{"compound": "(100) CaN2 surface", "space_group": "I4/mmm", "system": "3.5 Å thick film", "method": "DFT-r2SCAN", "work function [eV]": 2.8}